Computed values

| Compound | Space group | System | Functional | Remark | Result |
|---|---|---|---|---|---|
| yttrium scandium indium selenide YSc2In3Se6 | C2/m | (131) face, 2 Se termination above YSc2In3Se2 | r2SCAN+rVV10 | - | direction-averaged surface stress (tensile positive) 0.4 N/m |
| vanadium tungsten telluride VWTe4 | Cm | - | r2SCAN+rVV10 | - | size of the spin moment per vanadium atom with spin-orbit interaction included 0.66 μ_B |
| Ga3O3(PO4) | R3m | Al_Ga | r2SCAN with HSE06 band edges | - | N_unpaired (q = +1) 1; N_unpaired (q = 0) 0.00 |
| Mg3HgSe4 | P-43m | Al on Mg's site, in the growth that favours it most | r2SCAN+rVV10 with HSE06 band edges | - | E_form at the VBM (q = +1) -1.40 eV; E_form at the VBM (q = 0) 0.90 eV; E_form at the VBM (q = -1) 3.81 eV |
| Nb0.5Ta0.5S2 | P63/mmc | random alloy | r2SCAN+rVV10 | - | ΔH_mix -4.1 meV per atom; interaction parameter Ω -0.049 eV per shared site; net spin magnetic moment per atom 0.00 Bohr magnetons per atom; crystal density 5.69 g cm⁻³; deviation from Vegard's law, (V − V_Vegard)/V_Vegard 0.2 % |
| Cu2CdSiSe2.5S1.5 | Pmn2_1 | chemically disordered alloy | r²SCAN | - | ΔH_mix 7.1 meV per atom; interaction parameter Ω 0.060 eV per shared site; crystal density 5.04 g cm⁻³; deviation from Vegard's law, (V − V_Vegard)/V_Vegard -0.1 % |
| breithauptite (nickel monoantimonide) | - | (10-10) face, Sb termination above 2 Ni | r²SCAN | - | outward displacement of the outermost Sb atoms relative to the slab centre -0.10 Å |
| Sr3Ga3SbSi2O14 | P321 | W_Sb | r2SCAN with HSE06 band edges | - | N_unpaired (q = +1) 0.00; N_unpaired (q = 0) 1; N_unpaired (q = -1) 2 |
| AlN (aluminium nitride) | - | Si_Al-Zr_Al | HSE | the host may rearrange around Si_Al–Zr_Al(-2) | binding energy (isolated defects minus complex) for Si_Al′ + Zr_Al′ → (Si_Al–Zr_Al)′′ 1.48 eV |
| K2ZrGe2O7 | C2/c | Al on Zr's site | HSE | - | (+1/0) thermodynamic transition level above the valence band edge 1.13 eV; (+1/0) thermodynamic transition level below the conduction band edge 4.81 eV; (0/-1) thermodynamic transition level above the valence band edge 1.50 eV; (0/-1) thermodynamic transition level below the conduction band edge 4.44 eV |
| gallium molybdenum fluoride GaMoF6 | R-3 | (0001) face, a half layer of Ga termination above 3 F | r2SCAN+U | - | sphere-integrated magnetic moment of the topmost molybdenum atoms 0.99 μ_B |
| anti-K2NiF4-type Ca4P2O | - | (101) face, CaO termination above Ca, from the bulk band edges | r²SCAN | - | conduction band minimum below the vacuum level 1.0 eV |
| Cu2CoSiO5 | C2/m | (11-1) face, a half layer of Cu termination above Cu and O | r2SCAN+U | - | ESS − EV (filled surface states) 0.21 eV; unoccupied surface-state position below the conduction band edge 0.56 eV; direction-averaged surface stress (tensile positive) 0.0 N/m |
| LaY2ScSe6 | R3 | (01-12) surface, ending in 2 Se over La, from the bulk band edges | HSE | - | ionization potential 5.7 eV |
| Ag3PSe4 | Pmn2_1 | - | r²SCAN | - | distance between the nearest phosphorus and selenium atoms 2.23 Å; distance between the nearest silver and selenium atoms 2.60 Å |
| ordered In0.5Al0.5Sb | R3m | O_Sb, site at 0 0 0.62, multiplicity 3, Wyckoff letter a | r2SCAN+rVV10 with HSE06 band edges | - | full width at half maximum of the emission band at 300 K for electron capture at charge +1 0.20 eV |
| Rh2FeSb | I4/mmm | (101) surface, ending in half a plane of Sb over Rh | r²SCAN | - | γ_surf 1.5 J/m² |
| Co2MnSi0.75Sn0.25 | Fm-3m | chemically disordered alloy | r²SCAN | - | V/N 11 A^3/atom |
| ScSbTe3 | Pnma | Mg_Sc, growth conditions giving the lowest defect formation energy | r2SCAN+rVV10 with HSE06 band edges | - | E_form at the VBM (q = +1) 0.98 eV; E_form at the VBM (q = 0) 0.78 eV; E_form at the VBM (q = -1) 0.79 eV |
| CsSbPo2 | P2_1/c | Ba_Cs, growth conditions giving the lowest defect formation energy | r2SCAN+rVV10 with HSE06 band edges | - | E_form at the VBM (q = +1) -0.06 eV; E_form at the VBM (q = 0) 0.68 eV; E_form at the VBM (q = -1) 1.77 eV |
| Ga3AlN4 | Cm | N on Ga's site, site 2a at 0 0 0 | r2SCAN with HSE06 band edges | - | N_unpaired (q = +2) 0.00; N_unpaired (q = +1) 1; N_unpaired (q = 0) 0.00; N_unpaired (q = -1) 1 |
| CuInSeS | Cc | V_Se, growth conditions giving the lowest defect formation energy | r2SCAN with HSE06 band edges | - | E_form at the VBM (q = 0) 1.26 eV; E_form at the VBM (q = -1) 2.78 eV |
| scandium indium oxide Sc4In2O9 | P-3c1 | Sc_i | r2SCAN with HSE06 band edges | further charges may be stable | ZPL for capture of a valence-band hole (initial charge state +2) 3.79 eV; lattice relaxation energy for hole capture by the +2 charge state 0.84 eV; mean phonon energy ħω for hole capture at q = +2 69 meV; Huang–Rhys factor (lower bound) for hole capture in the +2 charge state 12.1; classical barrier height Eb for nonradiative h⁺ capture at q = +2 2.59 eV; emission peak energy for radiative hole capture in charge state +2 2.95 eV |
| 4H-carborundum | P6_3mc | Sc_Si-O_i | HSE | another spin is within 0.1 eV | net magnetic moment of the defect with charge +1 2 μ_B |
| Y10Ge3Sb3 | P-62m | (10-11) surface, ending in half a plane of YGe over Y | r²SCAN | - | γ_surf 1.2 J/m² |
| calcium tin telluride CaSn4Te5 | I4/mmm | (112) face, a half layer of CaTe termination above SnTe | r2SCAN+rVV10 | - | γ_surf 0.4 J/m² |
| LaAgW2O8 | C2/m | (11-1) surface, ending in O over O, from the bulk band edges | r²SCAN | - | conduction band minimum below the vacuum level 4.3 eV |
| ordered GeSe0.5S0.5 | Pmc2_1 | S/Se site exchange, charge: 0 | r2SCAN+rVV10 | - | ΔE for site exchange of a nearby atom pair -0.02 eV |
| Si0.875Cr0.125Se2 | P2_1/c | chemically disordered alloy | r2SCAN+rVV10 | - | enthalpy of formation -0.5 eV per atom |
| zircon-type scandium orthovanadate | I4_1/amd | Vac_V | r2SCAN with HSE06 band edges | further charges may be stable | N_unpaired (q = +3) 2; N_unpaired (q = +2) 1; N_unpaired (q = +1) 0.00; N_unpaired (q = -1) 0.00; N_unpaired (q = -2) 1; N_unpaired (q = -3) 0.00 |
| C9H9ClCuN5 | P-1 | (011) face, H termination above a half layer of H and C, from the bulk band edges | r2SCAN+rVV10 | - | conduction band minimum below the vacuum level 3.0 eV |
| calcium gallium molybdenum oxide Ca2GaMoO6 | P2_1/c | (001) face, a half layer of Ca2O2 termination above 2 O, from the bulk band edges | r2SCAN+U | - | conduction band minimum below the vacuum level 1.7 eV |